When the band of the antisymmetric C-H stretch of CH3 bonded to N (the higher in wavenumber of 2 such; 4 modes per cell) at the reacting site after the step O-H* + SiMe2(NMe2)2 → O-SiMe(NMe2)2* + CH4 on SiO2 (amorphous, surface OH: 4.1 nm⁻²) (cell area 1.5 nm²) is calculated with rev-vdW-DF2 (remark: such values missed their lab check in r2SCAN+rVV10; one small patch, and a learned potential made the glass; the product may have lower forms), the harmonic wavenumber (intensity-weighted mean) is 3029 cm-1. We ran RPBE at r²SCAN's lattice on O on Si's site in diamond cubic Si in Fd-3m (charge +1, C2v symmetry, local vibrational mode: the 2nd highest of 2) and found that its harmonic wavenumber (64-site cell, one k-point) is 527 cm-1. When a gain peak (mostly the symmetric C-H stretch of CH3 bonded to O) in the infrared difference spectrum (after less before, reacting groups only, field normal to the surface, 20 cm-1 line width) of the step N-H* + Hf(OMe)4 → N-Hf(OMe)3* + MeOH on β-Si3N4(0001) with NH2 and NH coverages of 6.0 and 6.0 nm⁻² (cell area 1.5 nm²) is calculated with r²SCAN+rVV10 (remark: such values missed their lab check in r2SCAN+rVV10; the product may have lower forms), the harmonic wavenumber is 2932 cm-1. When a carbon-for-oxygen substitution in monoclinic Ga2O3 (charge +4, at a 4-fold site of Ga and a 3-fold site of O, C1 symmetry, local vibrational mode: the 2nd highest of 3 found about its light atoms) is calculated with RPBE at r²SCAN's lattice (remark: its lab check passed, but had no case like this; further local modes may be missing), the harmonic wavenumber (80-site cell, one k-point) is 1329 cm-1. When a boron-for-silicon substitution paired with an aluminum-for-silicon substitution in 3C-SiC in F-43m (3C polytype, charge 0, Cs symmetry, local vibrational mode: the only one, mostly of atoms other than the defect's B, in a phonon gap) is calculated with r²SCAN (remark: its lab check passed, but had no case like this), the harmonic wavenumber is 701 cm-1 and the harmonic wavenumber (¹⁰B in place of ¹¹B at the defect's B) is 703 cm-1. When a nitrogen-for-oxygen substitution in monoclinic ZnGaInO4 in P2/m (Ga and Zn ordered in rows, charge +4, C1 symmetry, local vibrational mode: the 2nd highest of 3 found about its light atoms, an asymmetric O-N-O stretch) is calculated with r²SCAN (remark: its lab check passed, but had no case like this; further local modes may be missing), the harmonic wavenumber is 925 cm-1 and the harmonic wavenumber (¹⁵N in place of ¹⁴N at the defect's N) is 906 cm-1. When the band of the O-H stretch of hydrogen-bonded OH bonded to two Hf (2 modes per cell) at the reacting site before the step O-H* + MoO2Cl2 → O-MoO2Cl* + HCl on hydroxylated (-111) surface of monoclinic HfO2 with 2.3 terminal OH/nm² and 2.3 bridging OH/nm² (cell area 1.3 nm²) is calculated with GGA-PBEsol (remark: such values missed their lab check in r2SCAN+rVV10), the harmonic wavenumber (intensity-weighted mean) is 2684 cm-1. When the band of the up-and-down vibration of H bonded to three Ru (one mode per cell) at the reacting site after the step H2O → OH* + H* (H2O dissociates at a bond to H) on bare ruthenium (0001) substrate (cell area 1.0 nm²) is calculated with rev-vdW-DF2 (remark: such values missed their lab check in r2SCAN+rVV10; the product may have lower forms), the harmonic wavenumber is 1120 cm-1. We ran r²SCAN+rVV10 on a loss peak (mostly the O-H stretch of OH bonded to two Al; the higher in wavenumber of 2 such) in the infrared difference spectrum (after less before, reacting groups only, field normal to the surface, 20 cm-1 line width) of the step O-H* + SiMe3(NMe2) → O-SiMe3* + HNMe2 on hydroxylated α-Al2O3(0001), with 15.3 bridging OH per nm² (1.4 nm² cell) (remark: such values missed their lab check in r2SCAN+rVV10; the product may have lower forms) and found that its harmonic wavenumber is 3864 cm-1.